First-principles data

Calculations on CaOs2O6 [Pmc21, #26] with DFT-r2SCAN yield a maximum local magnetic moment of 0.92 μB, a saturation magnetisation μ_0M_s of 0.00 T and a magnetic energy difference ΔE = E_other − EFM (lowest-energy other order) of -183.6 meV per magnetic atom.

With DFT-PBEsol, we obtain for Sr3Cr4O12 [Im-3m] (remark: the magnetic order is undecided) a maximum local magnetic moment of 1.22 μB, a saturation magnetisation μ_0M_s of 0.00 T, an unsigned degree of spin polarisation at EF of 34 % and a magnetic energy difference ΔE = E_other − EFM (lowest-energy other order) of 3 meV per magnetic atom.

Calculations on VBi [Cmcm] with r²SCAN+rVV10 yield a maximum local magnetic moment of 2.41 μB, a saturation magnetisation μ_0M_s of 0.00 T, an unsigned degree of spin polarisation at EF of 0.00 % and a magnetic energy difference ΔE = E_other − EFM (lowest-energy other order) of -191.1 meV per magnetic atom.

Calculations on BiIr2O7 [Imma, #74] with r²SCAN+rVV10 (remark: the magnetic order is undecided) yield a maximum local magnetic moment of 0.19 μB, a saturation magnetisation μ_0M_s of 0.00 T, an unsigned degree of spin polarisation at EF of 0.00 % and a magnetic energy difference ΔE = E_other − EFM (lowest-energy other order) of -3 meV per magnetic atom.

When CuO (C2/c) is measured, the ordered moment is 0.65 μB (for Cu). Calculations on monoclinic CuO [C2/c] with r²SCAN+U yield a maximum local magnetic moment of 0.64 μB, a saturation magnetisation μ_0M_s of 0.00 T and a magnetic energy difference ΔE = E_other − EFM (lowest-energy other order) of -35 meV per magnetic atom.

Calculations on NbCo2CdP3 [P4/nmm, #129] with r²SCAN+rVV10 (remark: the magnetic order is undecided) yield a maximum local magnetic moment of 0.74 μB, a saturation magnetisation μ_0M_s of 0.09 T, an unsigned degree of spin polarisation at EF of 10 % and a magnetic energy difference ΔE = E_other − EFM (lowest-energy other order) of 0.0 meV per magnetic atom.

Calculations on YBiIrO5 [Pmm2, #25] with r²SCAN+rVV10 (remark: the magnetic order is undecided) yield a maximum local magnetic moment of 0.45 μB, a saturation magnetisation μ_0M_s of 0.05 T, an unsigned degree of spin polarisation at EF of 2 % and a magnetic energy difference ΔE = E_other − EFM (lowest-energy other order) of 0.0 meV per magnetic atom.

With r²SCAN+U, we obtain for Mn2GeWO6 [P-1] a maximum local magnetic moment of 4.18 μB, a saturation magnetisation μ_0M_s of 0.00 T and a magnetic energy difference ΔE = E_other − EFM (lowest-energy other order) of -56 meV per magnetic atom.

Calculations on Ni3VO5 [P-1, #2] with r²SCAN+U yield a maximum local magnetic moment of 1.69 μB, a saturation magnetisation μ_0M_s of 0.39 T and a magnetic energy difference ΔE = E_other − EFM (lowest-energy other order) of -45 meV per magnetic atom.

With r²SCAN+U, we obtain for Ni6O7 [P-1] (remark: the magnetic order is undecided) a maximum local magnetic moment of 1.59 μB, a saturation magnetisation μ_0M_s of 0.00 T, an unsigned degree of spin polarisation at EF of 0.00 % and a magnetic energy difference ΔE = E_other − EFM (lowest-energy other order) of -3 meV per magnetic atom.

Calculations on Y2ZnNiSe5 [P1, #1] with r²SCAN+rVV10 yield a maximum local magnetic moment of 1.35 μB, a saturation magnetisation μ_0M_s of 0.01 T and an unsigned degree of spin polarisation at EF of 58 %.

With r²SCAN+U, we obtain for ferrous chromate [I41md, #109] a maximum local magnetic moment of 3.63 μB, a saturation magnetisation μ_0M_s of 1.21 T, an unsigned degree of spin polarisation at EF of 100 % and a magnetic energy difference ΔE = E_other − EFM (lowest-energy other order) of 36 meV per magnetic atom.